DFT results

r2SCAN+rVV10//rev-vdW-DF2 run on the reaction CH3C* → CH3* + C* on Mo(110) (remark: the same calculation in rev-vdW-DF2 missed its lab check) finished: barrier height from the adsorbed reactant to the transition state = 1.50 eV
LAK on r2SCAN geometries run on amorphous InGaZnO4, In atom (neighbours O at 2.04, 2.08, 2.14, 2.15 and 2.31 Å; nearest metal Ga at 2.97 Å; 2.53 Å from the defect) at an O vacancy holding two H (charge +1; as two H on metals; the missing O was bonded to 2 In, 1 Ga and 1 Zn; nearest metals Ga at 2.1 Å, In at 2.2 Å, Zn at 2.3 Å, In at 2.5 Å and Zn at 3.2 Å) (remark: a learned potential made the glass; the structure isn't a minimum in HSE06; this form is never the stable one in HSE06) finished: s-orbital spin population in the atom's PAW sphere = -0.002 electrons, p contribution to the atom's net spin in its projector augmented-wave (PAW) sphere = -0.002 electrons, local d spin magnetization in the PAW sphere = 0.000 electrons
HSE06-D3//r2SCAN+rVV10 run on H2S adsorbed on fluorinated anatase TiO2(001), with 4.7 terminal F per nm², adsorbed as the whole molecule, 0.78 per square nanometre (remark: not checked against measurements; the real surface's reconstruction is left out) finished: adsorption energy (negative if bound) = -0.55 eV
B3LYP-D4/C-PCM with 12 explicit outer waters run on aqueous [MoO3(C6H4NO2)(H2O)]⁻, octahedral, singlet, ligand bound by 1 carboxyl O and 1 ring N; ligand, in any protonation state: picolinate finished: average Mo–O(carboxyl) bond length = 2.167 Å, average distance from molybdenum to the nitrogen donor in the ligand's ring = 2.328 Å, average Mo–O(oxo) bond length = 1.745 Å, ⟨r(Mo–OH2)⟩ = 2.335 Å, number of H-bonds donated by the solute to the outer waters = 2, nHB accepted from outer-shell waters = 6
PBE0-D3(BJ)//ωB97X-D3(BJ) run on gas-phase electron-impact dissociative ionization C2F4 + e⁻ → F⁺ + C2F3 + 2e⁻, parent molecule: tetrafluoroethylene finished: 0 K thermochemical limit for the reaction = 22.78 eV
PBE0-D3(BJ)//ωB97X-D3(BJ) run on dissociative electron ionisation of isolated NiCl(OH) (products: NiCl, OH⁺, 2 e⁻) (remark: not checked against measurements) finished: 0 K thermochemical limit for the reaction = 16.70 eV
scalar-relativistic r2SCAN run on isolated Au⁰–Pb⁰ atom pair, gold projectile, lead target at rest, energies in the laboratory system, classical scattering by the repulsive branch of the lowest state identified (remark: not checked against measurements) finished: nuclear stopping cross section per target atom at a projectile energy of 195 eV = 605 eV Å², nuclear stopping cross section per target atom at a projectile energy of 585 eV = 1220 eV Å², nuclear stopping cross section per target atom at a projectile energy of 1951 eV = 2390 eV Å², nuclear stopping cross section per target atom at a projectile energy of 5852 eV = 4130 eV Å²
DD-r2SCAN run on beta-silicon nitride, magnesium-oxygen pair (Mg_Si–O_i), charge-state-specific ground-state geometry (remark: not checked against measurements) finished: relaxation volume in charge state -1 with the Fermi level at the valence band maximum = 11.9 Å3, trace of the relaxation volume tensor for q = -1, EF at the CBM = 9.7 Å3
HSE06-D3(BJ)//r2SCAN+rVV10 run on a-SiO2 surface, OH coverage 4.1 nm⁻², etch step (*O)2Si(OH)2 + HF(g) → (*O)2SiF(OH) + H2O(g) (HF replacing OH), four-coordinate silicon site, initial bond distances to oxygen 1.60, 1.63, 1.64 and 1.64 Å, 1.45 nm² cell (remark: r2SCAN+rVV10 missed its lab check on barriers; one patch of a glass that a learned potential made; one site of one small amorphous model; the surface is metastable, as it has a lower form) finished: activation energy from the adsorbed state = 0.93 eV, relative energy of the transition state, with the separated reactants as zero = 0.37 eV, reverse activation energy from the adsorbed products = 0.62 eV
hybrid DFT (HSE06) run on an O vacancy near the interface of SiO2 on the polar faces of GaN, 4.8 Å into the amorphous SiO2 from interface 2, the N face, (000-1), of GaN against SiO2, at a site bonded to 2 Si (remark: one site in one model) finished: total spin magnetization in charge state 0 = 0.00 μ_B, shortest Si···Si separation across the vacancy, charge state 0 = 2.39 Å
ωB97X-D3(BJ) run on gaseous SiH3(SH)⁻, doublet, anion of: (sulfanyl)silane (remark: the ion is at best metastable) finished: zero-point energy = 0.828 eV, smallest harmonic wavenumber = 178 1/cm, harmonic wavenumber of the highest-frequency mode = 2754 1/cm
DFT (r2SCAN) run on Mo3Al (space group Pm-3n), free-standing 0.43 nm thick (100) film, 3 atomic layers, both faces Al/Mo-terminated (remark: magnetic here, unlike the bulk, perhaps spuriously; functionals differ widely on its moments) finished: largest atomic moment, m_max = 0.22 μ_B, minimum atomic magnetic moment m_min (negative when opposite to the largest moment) = -0.10 μ_B, Σμ_i over all atoms in the 7-atom cell = 0.78 μ_B